Computed values

HSE06, with r2SCAN's spin-orbit correction gives Ga2ZnTeSe3 (P2/m, No. 10) (wavelength: 980, thickness: 1500, diameter: 30, bias: 3, gap: HSE06, bands: semilocal) a calculated band gap in the photodiode of 1.13 eV.